Calculated properties

| Formula | Space group | Case | Functional | Remark | Result |
|---|---|---|---|---|---|
| CuAu-type copper indium diselenide | - | neutral vacant indium site, 32-atom simulation cell, with respect to the elemental phases | PBE | doubtful: it includes the strain energy of another functional's geometry | E<sub>form</sub> 1.81 eV |
| GeSi4C4Sn | Cm | neutral C interstitial, 30-atom cell, from the pure elements | BLYP | doubtful: it includes the strain energy of another functional's geometry | E<sub>form</sub> 3.34 eV |
| In<sub>2</sub>PBr | #31 | two-dimensional crystal, 2L | LDA | - | cleavage energy 0.15 J m⁻² |
| Sc<sub>4</sub>AlN<sub>5</sub> | #71 | (010) face, thickness t = 8.9 Å | RPBE | doubtful: it includes the strain energy of another functional's geometry | surface energy per unit area 1.01 J m⁻² |
| GeSi<sub>3</sub>O<sub>8</sub> | #12 | nitrogen replacing oxygen (site 1 of 3), x_N = 4.17% | PBE+D3(BJ) | - | net magnetic moment of the simulation cell (spin only) 1 Bohr magnetons; highest spin moment of any atom 0.289 Bohr magnetons |
| Cd<sub>3</sub>ZnSeS<sub>3</sub> | #25 | - | LDA | - | ΔE<sub>mix</sub> vs. Pmm2 Cd<sub>3</sub>ZnSe<sub>4</sub> and Pmm2 Cd<sub>3</sub>ZnS<sub>4</sub> 2.897 meV atom⁻¹ |
| hexagonal iron telluride | #194 | neutral vacant tellurium site, periodic cell with 32 atoms | PBE | - | average outward displacement of the defect's nearest neighbors 0.034 Å; maximum host-atom displacement 0.106 Å |
| lautite (CuAsS) | - | neutral copper-on-arsenic antisite defect, periodic cell with 24 atoms | LDA | - | density of states within about 0.4 eV of the Fermi energy 0.275 states/eV per atom |